First-principles data

Q: What does PET-OMat-S (machine-learned potential) give for NbRuRhCo [No. 47] (under biaxial strain of +3% in the (001) plane)?
A: The energy difference ΔE with respect to the unstrained lattice is 26.57 meV atom⁻¹ and the average in-plane stress (σxx + σyy)/2 (tensile > 0) is 9.805 GPa.

Q: What does DFT (PBEsol) give for K₃TaNb₂O₉ [No. 123] (under +3.38% shear between [001] and [110])?
A: The energy difference ΔE with respect to the unstrained lattice is 4.346 meV atom⁻¹ and the shear stress component is 3.261 GPa.

Task: estimate the PET-OMat-S (machine-learned potential) result for an atomically thin sheet of VSnS₄ (isotropic in-plane strain of +0.75%).
Answer: energy difference ΔE with respect to the unstrained lattice 1.055 meV atom⁻¹ and mean in-plane stress (σxx + σyy)/2 (negative in compression) 0.607 N/m

Q: What does PET-OMat-S (machine-learned potential) give for ordered Sn₀.₅Si₀.₅O₂ [No. 31] (under biaxial strain of +1% in the (001) plane, other dimensions fixed)?
A: The energy difference ΔE with respect to the unstrained lattice is 3.172 meV atom⁻¹ and the average in-plane stress (σxx + σyy)/2 (tensile > 0) is 4.850 GPa.